Relaxed structures from a DFT study of interstitial C near the interface of SiO2 on 4H-SiC(1-100)

They can include metastable forms and reference structures, such as a clean host or a free molecule. Learned potentials proposed many of the starting structures, and made any amorphous part.

A periodic cell (C161H8O138Si224, charge +1, net moment 1 μB), relaxed in HSE06:
531
Lattice="12.3112 10.0772 0 -12.3112 10.0772 0 -0.1149 0.7693 25.09" pbc="T T T"
Si 4.519 5.268 0.149
C 4.582 7.186 0.107
Si -4.687 5.157 0.192
C -4.546 7.06 0.204
C 7.76 7.065 0.161
C -7.707 7.178 0.162
C 1.489 7.178 0.238
H -9.279 10.019 0.182
H 3.033 10.028 0.18
Si -4.688 15.229 0.158
Si 4.526 15.346 0.183
Si 1.477 5.286 0.317
Si -1.554 15.206 0.338
Si 1.481 15.363 0.326
C -1.562 17.101 0.342
C 1.487 17.252 0.252
Si -1.562 5.132 0.364
C -1.566 7.022 0.374
Si 6.137 7.766 0.97
C -6.241 14.631 1.017
Si 3.025 2.779 1.122
C -3.16 4.532 1.143
Si -9.255 7.754 1.136
Si -6.148 7.753 1.056
Si 3.054 7.757 1.12
Si 9.222 7.751 1.147
Si -6.218 12.744 1.117
Si 6.094 12.766 1.148
Si 3.024 12.858 1.13
C -3.156 14.598 1.099
C 6.075 14.648 1.063
Si -0.016 2.641 1.171
Si -3.126 2.69 1.241
C -0.009 4.527 1.186
C 3.037 4.674 1.183
Si -3.093 7.739 1.204
Si -0.03 7.752 1.187
C -9.27 9.622 1.206
C -6.149 9.633 1.161
C -3.112 9.631 1.183
C -0.075 9.631 1.204
C 3.042 9.625 1.202
C 6.162 9.649 1.155
C 9.188 9.646 1.189
Si -0.016 12.719 1.168
Si -3.124 12.751 1.211
C -0.012 14.607 1.185
C 3.034 14.749 1.197
Si -0.035 17.828 1.19
C -0.081 19.707 1.21
C 1.53 2.081 2.038
Si -7.718 10.269 2.024
Si 1.498 10.267 2.048
Si 4.589 10.279 2.021
C -4.678 12.112 2.027
C -7.759 12.171 2.002
C 1.529 12.16 2.04
C 4.55 12.176 2.013
C -1.569 2.072 2.086
Si -4.645 10.231 2.075
Si -10.812 10.265 2.05
Si -1.588 10.252 2.1
Si 7.657 10.266 2.087
Si 10.721 10.256 2.106
C -1.571 12.151 2.077
C 7.63 12.155 2.081
C 6.093 7.092 2.738
Si 6.101 5.178 2.826
Si -6.201 5.212 2.881
Si -3.129 5.206 2.924
Si 3.046 5.249 2.944
C -6.163 7.109 2.859
C -0.022 7.095 2.948
C 3.055 7.137 2.918
Si -3.128 15.25 2.879
C -3.094 17.162 2.895
C 3.049 17.212 2.927
Si -0.026 5.195 2.954
C -3.1 7.099 2.956
Si -0.031 15.275 2.954
Si 3.044 15.326 2.956
C -0.041 17.175 2.959
Si 7.61 7.735 3.55
C -4.669 14.551 3.7
Si -1.57 2.698 3.843
Si 1.515 2.704 3.818
C -4.666 4.591 3.809
C -1.581 4.585 3.824
C 1.517 4.595 3.844
C 4.592 4.603 3.799
Si -7.709 7.746 3.785
Si -4.646 7.726 3.814
Si -1.56 7.726 3.839
Si 1.514 7.748 3.823
Si 4.604 7.758 3.764
C -10.813 9.634 3.83
C -7.718 9.633 3.805
C -4.641 9.613 3.844
C 1.501 9.635 3.827
C 4.593 9.642 3.805
Si -4.661 12.698 3.777
Si -7.738 12.779 3.793
Si -1.571 12.773 3.836
Si 1.511 12.784 3.82
Si 4.568 12.79 3.802
Si 7.651 12.784 3.838
C -1.591 14.669 3.82
C 1.508 14.674 3.849
C 4.585 14.678 3.813
Si -1.582 17.808 3.848
Si 1.509 17.824 3.829
C -1.572 9.613 3.856
C 7.653 9.59 3.859
C 10.73 9.614 3.866
Si -0.029 0.186 4.731
C -0.028 2.082 4.717
Si -6.189 10.247 4.705
Si -3.104 10.243 4.733
Si 9.207 10.248 4.746
Si -9.261 10.26 4.701
Si -0.032 10.261 4.724
Si 3.042 10.268 4.702
Si 6.106 10.277 4.712
C -6.199 12.138 4.681
C -3.112 12.139 4.713
C 9.195 12.146 4.727
C -9.264 12.158 4.699
C -0.031 12.16 4.714
C 3.043 12.163 4.707
C 6.111 12.163 4.697
C 7.662 6.747 5.099
Si -4.615 15.041 5.482
Si -4.649 5.228 5.59
Si -1.568 5.227 5.599
Si 1.517 5.231 5.615
Si 4.614 5.236 5.575
C -7.712 7.126 5.575
C -4.64 7.117 5.592
C -1.559 7.116 5.612
C 1.52 7.126 5.607
C 4.631 7.151 5.577
Si -1.578 15.303 5.603
Si 1.503 15.309 5.621
Si 4.588 15.309 5.587
C -1.578 17.205 5.643
C 1.512 17.203 5.614
C 7.7 7.521 6.145
C -6.169 14.653 6.446
Si -3.097 2.715 6.499
Si -0.023 2.721 6.486
C -3.101 4.6 6.484
C -0.031 4.607 6.497
C 3.073 4.609 6.488
Si -9.247 7.746 6.487
Si -6.175 7.744 6.475
Si -3.1 7.741 6.492
Si -0.028 7.745 6.504
Si 3.051 7.758 6.486
C -9.26 9.634 6.481
C -6.177 9.63 6.48
C -3.095 9.629 6.505
C -0.03 9.632 6.498
C 3.041 9.647 6.486
C 6.086 9.748 6.519
C 9.246 9.7 6.549
Si -3.09 12.749 6.497
Si -9.26 12.789 6.467
Si -6.187 12.753 6.454
Si -0.037 12.788 6.486
Si 3.031 12.804 6.475
Si 6.12 12.795 6.467
C -3.093 14.648 6.491
C -0.046 14.681 6.502
C 3.048 14.688 6.498
C 6.121 14.678 6.469
Si -0.01 17.829 6.521
C -0.023 19.718 6.511
Si 5.977 7.92 6.629
Si -2.913 17.931 6.724
C -7.72 12.154 7.324
C 4.571 12.201 7.341
C -1.545 2.12 7.409
C 1.507 2.09 7.357
Si -10.791 10.272 7.382
Si -7.718 10.258 7.355
Si -4.637 10.257 7.372
Si -1.557 10.261 7.399
Si 1.498 10.273 7.38
Si 4.545 10.33 7.385
Si 7.672 10.307 7.402
Si 10.79 10.317 7.43
C -4.645 12.152 7.352
C -1.554 12.159 7.401
C 1.493 12.167 7.361
C 7.666 12.184 7.364
C -6.162 7.123 8.245
Si -6.177 15.304 8.224
Si 6.125 15.311 8.238
Si -3.098 5.236 8.265
Si -0.044 5.235 8.283
Si 3.061 5.23 8.278
C -3.096 7.126 8.268
C -0.034 7.126 8.288
C 3.066 7.128 8.272
C 6.135 7.128 8.3
Si -3.09 15.302 8.282
Si -0.044 15.308 8.291
Si 3.056 15.311 8.288
C -0.025 17.204 8.308
C 3.068 17.204 8.274
C -3.043 17.198 8.398
Si 1.496 2.708 9.128
C -4.651 4.608 9.1
C 1.497 4.598 9.145
Si -7.682 7.739 9.146
C -7.709 9.623 9.121
C -4.626 9.638 9.143
C 4.59 9.633 9.133
Si -7.712 12.787 9.076
Si -4.644 12.789 9.12
Si 1.487 12.784 9.132
Si 4.59 12.807 9.094
Si 7.667 12.804 9.133
C -4.65 14.685 9.095
Si -1.549 2.733 9.198
C -1.578 4.619 9.215
C 4.619 4.603 9.155
Si 4.599 7.747 9.184
Si -4.631 7.753 9.152
Si -1.578 7.754 9.186
Si 1.512 7.753 9.156
Si 7.687 7.764 9.2
C -10.801 9.641 9.162
C -1.551 9.642 9.177
C 1.502 9.639 9.158
C 7.685 9.646 9.157
C 10.774 9.652 9.199
Si -1.553 12.791 9.191
C -1.574 14.683 9.22
C 1.493 14.674 9.155
C 4.611 14.689 9.174
Si 1.529 17.831 9.166
Si -1.528 17.837 9.269
C -9.251 12.133 9.908
C 3.051 12.135 9.916
Si -9.241 10.236 10.013
Si 3.054 10.241 10.022
Si -6.176 10.271 9.99
Si -3.092 10.28 10.045
Si 6.126 10.28 10.004
C -6.196 12.155 9.951
C -3.112 12.164 10.017
C 6.11 12.161 9.958
C 9.203 12.17 10.023
C -0.003 2.111 10.112
Si -0.022 10.277 10.09
Si 9.228 10.289 10.063
C -0.011 12.18 10.112
Si -0.005 20.363 10.104
Si -4.659 5.246 10.846
Si -4.659 15.32 10.849
Si 1.486 5.244 10.915
C -7.638 7.125 10.93
C -4.626 7.143 10.933
C 1.52 7.135 10.93
Si 1.489 15.321 10.924
C 1.528 17.213 10.941
Si 4.653 5.226 10.978
Si -1.591 5.268 11.022
C 4.663 7.122 10.95
C 7.684 7.143 10.965
C -1.598 7.16 10.992
Si -1.583 15.339 11.036
Si 4.654 15.31 10.984
C -1.576 17.235 11.05
Si -9.268 12.785 11.606
Si 3.037 12.786 11.613
C 3.039 4.596 11.734
Si -6.238 12.76 11.705
Si 6.071 12.765 11.713
C 3.04 14.673 11.742
C -3.187 4.575 11.783
Si 3.103 7.705 11.786
Si -6.129 7.816 11.829
Si -0.029 7.77 11.81
Si 6.175 7.817 11.85
C -9.228 9.578 11.794
C 3.074 9.577 11.798
C -6.166 9.689 11.754
C -3.086 9.706 11.832
C 6.14 9.689 11.765
C 9.228 9.706 11.847
Si -3.098 12.769 11.79
Si 9.216 12.775 11.797
C -6.1 14.633 11.848
C -3.187 14.649 11.783
Si -0.005 17.849 11.845
Si 3.122 17.782 11.779
Si -0.004 2.764 11.928
C -0.041 4.659 11.924
Si -3.135 7.83 11.871
C -0.016 9.634 11.884
Si -0.008 12.836 11.93
C 6.212 14.637 11.853
C -0.036 14.733 11.936
Si -3.129 17.907 11.901
C -0.006 19.715 11.897
Si -7.71 10.29 12.647
C -7.79 12.179 12.582
C -4.703 12.207 12.628
C 4.518 12.177 12.586
C 7.608 12.21 12.633
C -1.568 2.099 12.714
C 1.624 2.063 12.652
Si -10.728 10.236 12.697
Si 1.57 10.232 12.694
Si -4.657 10.341 12.665
Si 4.592 10.29 12.653
Si 7.652 10.345 12.676
C 1.619 12.136 12.655
C -1.573 12.172 12.711
Si -1.547 10.3 12.791
Si 10.771 10.306 12.801
O -3.613 4.953 13.135
O -3.617 15.03 13.132
O 3.272 6.929 13.231
O 3.291 17.005 13.227
O -0.071 7.107 13.306
O -0.031 17.187 13.34
Si 2.986 5.338 13.444
Si 2.999 15.416 13.448
O -5.921 7.515 13.454
O 6.379 7.521 13.474
O -3.338 7.577 13.499
Si -5.155 14.529 13.515
Si 7.159 14.535 13.517
O -3.344 17.657 13.525
Si 0.081 5.513 13.614
Si 0.098 15.586 13.63
H -1.635 2.491 13.738
H -1.644 12.561 13.736
O 2.133 2.538 13.929
O 2.128 12.61 13.933
O -4.993 12.919 13.865
O 7.317 12.923 13.869
H -7.667 9.84 14.051
H 4.631 9.838 14.056
Si -8.539 12.864 14.118
Si 3.768 12.861 14.122
O 1.562 5.246 14.183
O -10.567 9.732 14.225
O -4.698 9.736 14.178
O 1.73 9.725 14.221
O 7.607 9.741 14.189
O 1.579 15.317 14.196
O 4.005 4.412 14.311
Si -4.651 8.109 14.329
Si 7.65 8.116 14.347
O 4.013 14.484 14.314
O -1.489 9.836 14.36
O 10.826 9.841 14.37
O -0.924 5.096 14.803
O -5.682 15.201 14.846
O -0.912 15.168 14.812
O -5.671 5.128 14.852
O -8.103 12.17 15.48
O 4.2 12.165 15.485
O 2.794 7.751 15.741
Si 1.764 9.009 15.667
O 2.798 17.829 15.742
Si 1.771 19.09 15.669
O -4.653 7.832 15.92
O 7.647 7.837 15.934
Si -1.123 9.422 15.89
Si -1.122 19.497 15.898
O 0.238 8.536 15.956
O 0.244 18.62 15.96
O -1.284 3.098 16.442
Si -0.97 4.683 16.367
Si -0.965 14.765 16.378
Si -6.203 15.247 16.373
Si 6.11 15.245 16.376
O -7.233 6.416 16.453
O 5.077 6.418 16.455
O -1.288 13.182 16.461
O -2.353 8.687 16.601
O -2.352 18.752 16.599
O 2.29 10.104 16.749
Si -8.318 7.534 16.829
Si 3.988 7.534 16.829
O -10.016 10.104 16.756
O -0.797 10.706 16.789
O 11.505 10.699 16.808
Si -8.104 12.919 16.916
Si 4.206 12.919 16.919
O -6.823 13.874 16.957
O 5.491 13.869 16.952
O 2.957 3.849 17.096
O 0.456 4.927 17.13
O -2.18 5.444 17.097
O -7.677 9.029 17.088
O 4.628 9.029 17.089
O 2.961 13.931 17.103
O 0.46 15.007 17.145
O -2.174 15.537 17.098
O -4.882 5.274 17.25
Si -3.801 8.357 17.235
Si 8.511 8.358 17.241
O -4.876 15.353 17.235
Si -0.617 2.042 17.469
Si -0.611 12.117 17.471
O 0.932 2.425 17.712
Si -8.705 10.153 17.719
Si 3.598 10.154 17.717
O 0.938 12.503 17.712
Si 1.534 3.923 17.834
Si 1.539 14.001 17.843
O -8.114 11.649 17.924
O 4.192 11.649 17.926
Si -3.512 5.534 18.009
O -4.534 9.635 17.965
O 7.784 9.645 17.959
Si -3.511 15.612 18.003
O 3.252 7.114 18.214
O 3.26 17.192 18.215
O -3.632 7.143 18.33
O -3.637 17.22 18.335
O -1.284 2.161 18.926
O -1.272 12.216 18.932
O -3.437 14.44 19.136
O -3.439 4.373 19.154
O -9.1 9.602 19.191
O 3.195 9.604 19.187
O 1.807 4.331 19.37
O 1.812 14.4 19.381
Si -4.304 10.203 19.501
Si 8.016 10.213 19.494
Si -8.968 8.023 19.554
Si 3.334 8.025 19.551
O -2.735 9.793 19.64
O 9.587 9.8 19.623
O -4.435 11.863 19.774
O 7.881 11.87 19.778
O -7.493 7.766 20.149
O 4.814 7.777 20.139
Si -3.766 13.325 20.299
Si 8.547 13.331 20.313
O -0.602 18.255 20.345
O -0.615 8.177 20.351
Si -1.042 2.175 20.525
O 2.083 7.629 20.465
O -5.309 9.316 20.473
O 7.009 9.324 20.459
Si -1.04 12.247 20.533
O 2.092 17.704 20.466
Si -1.632 19.463 20.734
Si -1.645 9.382 20.754
Si 1.198 4.346 20.863
Si 1.202 14.419 20.874
O 0.182 3.101 21.011
O 0.397 5.751 21.046
O 11.53 10.736 21.039
O 0.183 13.174 21.02
O -2.419 2.797 21.094
Si 0.612 7.357 21.062
Si -6.205 8.066 21.069
Si 6.106 8.079 21.051
O -0.793 10.732 21.057
O -2.421 12.877 21.085
O 0.404 15.827 21.052
Si 0.622 17.433 21.064
O 6.931 6.691 21.236
O -5.377 6.679 21.251
O -4.546 14.261 21.411
O 7.771 14.257 21.437
O 2.418 4.139 21.943
O 9.692 8.967 21.936
O -2.629 8.962 21.957
O 2.425 14.219 21.955
Si -4.518 15.723 22.138
Si -4.519 5.642 22.168
O -3.072 16.489 22.334
O -3.078 6.414 22.366
O -6.832 8.332 22.53
O 5.483 8.368 22.509
O 0.618 7.894 22.575
O 0.629 17.973 22.575
Si -2.921 17.951 23.045
Si -2.937 7.878 23.078
O -9.382 8.965 23.139
O 2.917 8.992 23.099
Si 2.724 4.496 23.487
Si 2.735 14.579 23.5
Si 1.396 8.793 23.642
Si -7.842 8.916 23.619
Si 4.453 8.943 23.583
O 4.076 5.404 23.741
O -5.004 5.46 23.721
O -11.554 10.294 23.706
O 0.761 10.302 23.698
O -7.348 10.476 23.744
O 4.957 10.501 23.743
O -5.002 15.538 23.689
Si 1.4 18.862 23.655
O 4.086 15.485 23.768
O 1.446 5.41 23.914
O -4.307 8.228 23.924
O 8.019 8.228 23.887
O -1.816 10.928 23.904
O 10.486 10.936 23.914
O -4.665 10.957 23.873
O 7.641 10.976 23.874
O 1.455 15.492 23.922
H -1.626 5.479 24.046
H -1.596 15.559 24.019
O -1.647 18.171 24.03
O -1.665 8.101 24.062
Si -0.335 1.029 24.581
O 2.846 3.257 24.57
Si -0.333 11.108 24.576
Si -6.142 11.172 24.555
Si 6.163 11.201 24.555
Si -3.24 11.261 24.605
Si 9.063 11.285 24.612
O 2.852 13.336 24.578
O -6.366 12.778 24.735
O -0.101 2.644 24.786
O -0.098 12.724 24.783
O 5.956 12.805 24.759
O -3.219 12.882 24.805
O 9.076 12.901 24.831
